Computed values

At the mBEEF level, Co incorporated on the Ag sublattice (Co_Ag) in 3R-AlAgO2 (substitution level 1/7) (remark: doubtful: it includes the strain energy of another functional's geometry) shows an energy of substitution of 0.37 eV.

At the r2SCAN level, Sb incorporated on the Ti sublattice (Sb_Ti) in NiAs-type TiSe (substitution level 1/18) shows an energy of substitution of 4.16 eV.